Calculated properties

formula & space group & case & functional & remark & result \\
\hline
cubic diamond (carbon) & - & beryllium-boron pair (Be$_\text{C}$–B$_\text{C}$), charge 0, spin 1/2, about Cs symmetry, nucleus: C with 4 C at 1.53 to 1.56 Å, 2.43 Å from the atom with the most spin & PBEsol on HSE06 geometries & probably depends on the cell's size & ¹³C Fermi contact term a 7.72 MHz; ¹³C anisotropic hyperfine parameter b (A∥ = a + 2b) 3.54 MHz; net spin within the atom's Voronoi cell 0.025 electrons \\
4H-silicon carbide & P6$_3$mc, No. 186 & osmium replacing silicon (Os$_\text{Si}$), 4H polytype, charge +2, spin 1, on the quasi-cubic site of Si, about C3v symmetry, nucleus: C with 1 Os at 1.94 Å and 3 Si at 1.94 Å, 1.94 Å from the atom with the most spin & HSE06 & - & ¹³C Fermi contact term a -10.6 MHz; ¹³C anisotropic hyperfine parameter b (A∥ = a + 2b) -2.43 MHz; net spin within the atom's Voronoi cell 0.084 electrons; s-orbital spin population in the atom's PAW sphere -0.002 electrons; p-orbital spin population in the atom's PAW sphere 0.031 electrons \\